Within r2SCAN+rVV10, one He atom on free-standing monolayer 1H-MoS2 with a vacancy of one Mo and all its six S neighbours (in its physisorption well) is found to have a net spin moment of 6 μB.